PBEsol run on Ba₂ScAsS₂O₄ (I4/mmm) finished: formation energy per atom = -1.98 eV atom⁻¹
PBEsol run on Sr₂ZnCdO₂Se₂ (Cm) finished: formation energy per atom = -1.71 eV atom⁻¹
MACE-MPA-0 (machine-learned potential) run on TiCu₂Pt (P4mm) finished: bulk modulus = 142 GPa
r²SCAN run on CsK₃Au₂P₂ (Pm) finished: density ρ = 4.869 g/cm^3, average nearest-neighbor distance = 2.898 Å, a-axis lattice constant = 6.175 Å, b lattice parameter = 6.347 Å, cell length c = 6.437 Å, ∠(a, c) of the conventional cell = 107.4 degrees
r²SCAN run on RbY₂TlTe₄ (P-6m2) finished: softest optical mode frequency at q = 0 (negative if unstable) = 29.76 1/cm, κl,avg (300 K) = 1.117 W m-1 K-1, κL (⊥ c, 300 K) = 1.388 W m-1 K-1, c-axis lattice thermal conductivity at room temperature = 0.573 W m-1 K-1, lattice thermal conductivity (κxx + κyy + κzz)/3 at room temperature with one isotope per element = 1.121 W m-1 K-1
vdW-DF2 run on LaSc₃ (P-6m2) finished: formation energy per atom = 0.10 eV atom⁻¹
r²SCAN run on LuMgNO (P4/mmm) (remark: doubtful: two programs disagree under PBEsol) finished: ⟨ε∞⟩ = 5.866, isotropically averaged refractive index n(λ → ∞) = 2.422
LDA run on CsRb3Ni2O4 (Amm2) (remark: doubtful: it includes the strain energy of another functional's geometry) finished: formation energy per atom = -1.21 eV atom⁻¹